Calculated properties

| Compound | Symmetry | Theory | Magnetic moment [μB per atom] |
|---|---|---|---|
| orthorhombic Ba2GeO6Tc | Cmmm, no. 65 | r2SCAN+rVV10 | 0.00 |
| monoclinic actinium copper titanium oxide Ac2CuTiO6 | P21/c, no. 14 | r2SCAN+U | 0.00 |
| K2PbMnS4 | I222 | r2SCAN | 0.38 |
| tetragonal barium titanium vanadium oxide Ba2TiVO6 | I4mm, no. 107 | r2SCAN+U | 0.00 |